Calculated properties

According to transition-state theory on RPBE//r2SCAN+rVV10, the reaction O-SiH2I* + H2O → O-SiH2(OH)* + HI (co-reactant's ligand exchange; following O-H* + SiH2I2 → O-SiH2I* + HI; the grafted Si is bonded to one O of the surface) on OH-terminated amorphous SiO2 (4.1 OH/nm²) (1.45 nm² simulation cell) (remark: r2SCAN+rVV10 missed its lab check on barriers; one patch of a glass that a learned potential made) has a log10 of the rate of crossing the barrier in s⁻¹ (from the gas at 1 Torr, per free site, 100 °C) of -6.4, a log10 of the rate of crossing the barrier in s⁻¹ (from the gas at 1 Torr, per free site, 200 °C) of -4.9, a log10 of the rate of crossing the barrier in s⁻¹ (from the gas at 1 Torr, per free site, 300 °C) of -3.9, a log10 of the rate of crossing the barrier in s⁻¹ (from the gas at 1 Torr, per free site, 400 °C) of -3.2, a log10 of the rate constant of crossing the barrier in s⁻¹ (from the adsorbed state, 100 °C) of 1.9 and a log10 of the rate constant of crossing the barrier in s⁻¹ (from the adsorbed state, 200 °C) of 3.8.
According to DFT (r2SCAN), cubic Ir (iridium) in Fm-3m (under uniaxial tension along [100], all other stress components relaxed) (remark: past the first instability in r2SCAN) has a strain energy (at 27.5% tensile strain) of 887.0 meV/atom and a strain energy (at 30% tensile strain) of 986.9 meV/atom.
At the PBEsol ΔSCF on r2SCAN+rVV10 geometries level, a C atom (in C2H6Al; bonded to 3 H and Al; one of 2 alike) of reacted AlMe3 (split into C2H6AlF (with F from the slab, with no bond to the surface) and CH3 (on Si)) on β-Si3N4(0001) with 6.0 F and 6.0 NH per nm² (coverage 0.67 per nm²) (remark: its lab check passed, but had no case like this; other products may be lower) shows a core-level C 1s binding energy (from the vacuum level of the adsorbate-free surface, calibrated to one measured line) of 289.35 eV.
According to ωB97M-V/SMD//B3LYP-D4 with 12 explicit outer waters, H⁺ release from aqueous [Cd(H2PO4)(H2O)5]⁺ to form dissolved [Cd(HPO4)(H2O)5] (ligand, in any protonation state: phosphate) (remark: this method missed its lab check; the method's mean absolute error on like measurements is 1.6 log units) has a pKa at 25 °C of 4.1 and a standard Gibbs energy of reaction at 25 °C of 23.3 kJ/mol.
According to RPBE//r2SCAN+rVV10, the reaction Si2H6(g) → Si2H5* + H* (dissociative adsorption) at two neighbouring rebonded atoms at a step's foot (bare Si and bare Si) on clean, stepped (001) surface of silicon (2×1, SB steps, rebonded edge) (4.73 nm² simulation cell) (remark: not checked against measurements; other bonds change too; the steps were kept buckled, though a level form with spins is lower in some methods) has an adsorption energy before reaction (negative if bound) of 0.05 eV.
According to LAK on r2SCAN geometries, an O atom (bonded to 2 In and 1 Ga; 2.74 Å from the defect) at an O vacancy (charge +2; the missing O was bonded to 1 In, 1 Ga and 1 Zn; nearest metals In at 2.1 Å, Ga at 2.3 Å, Zn at 2.4 Å, In at 3.0 Å and In at 3.4 Å) in amorphous-phase InGaZnO4 (remark: such values missed their lab check; a learned potential made the glass) has a quadrupole coupling C_Q of ¹⁷O of 2.83 MHz.
According to r2SCAN+rVV10, the reaction 1/2 Br2(g) → Br(surface) on clean Cu(110) surface after uptake of 11.2 Br atoms/nm² (in-plane supercell area: 0.72 nm2) (remark: this method missed its lab check; a rebuilt layer, which a real surface needn't reach) has a mean reaction energy (from zero up to this coverage) of -1.76 eV and a mean reaction energy (from 8.4 per nm² up to this coverage) of -0.68 eV.
According to HSE06 on r2SCAN+rVV10 geometries, HfO2 (Pca2₁) ((001) film, +2% biaxial strain, lowest-barrier unconstrained switching path found, 32 f.u.) (remark: not checked against measurements; the path passes a structure below both polar states; its saddle is one of uniform reversal) has a switching barrier of 16.4 meV per formula unit.
At the ωB97X-D3(BJ) level, the reactant complex of the gas-phase protolysis WH2Cp2 + HCOOH → WH2(HCOO)Cp + CpH (singlet) shows an entropy at 298 K and 1 bar relative to the separated reactants of -150.8 J/(mol K) and a total Hirshfeld charge on the first reactant's atoms of 0.08 e.
At the HSE06+D3(BJ)//r2SCAN+rVV10 level, a 4-atom Bi cluster on bare α-Al2O3(0001) (unreacted with the surface) (remark: the same calculation in r2SCAN+rVV10 missed its lab check; the flat form isn't level) shows an energy of the heaped or upright form less the flat-lying form of -0.33 eV.
According to DFT-LDA, zinc blende AlN with Ca on 4.17% of the cation sites and Hf on 4.17% of the cation sites (stress-free, one quasi-random Al44Ca2Hf2N48 cell) (remark: not checked against measurements) has an energy relative to the wurtzite phase of 68.4 meV per formula unit.
According to transition-state theory on rev-vdW-DF2//r2SCAN+rVV10, the reaction MoCl5 → MoCl4* + Cl* at a full inhibitor layer of acetic acid (bound by AcOH + OH* → C2H3O2* + H2O; 4.5 per nm²), less one molecule per cell, on hydroxylated m-ZrO2(-111) surface (4.5 bridging OH/nm²) (lateral cell area 1.33 nm², under 10 Pa of gas) (remark: not checked against measurements; a higher saddle may lie on the way; an unconfirmed saddle; with estimated vibrations) has a log10 of the rate constant of the reaction from the adsorbed state in s⁻¹ (400 °C) of 7.4.